Simulation summary

orthorhombic ordered NpSe$_{1.5}$S$_{0.5}$ in Pmma, #51 by r2SCAN+rVV10 → formation energy -1.70 eV atom⁻¹
cubic K$_3$SbS$_4$ in I$\bar{4}$3m, #217 by HSE06 → formation energy -0.98 eV atom⁻¹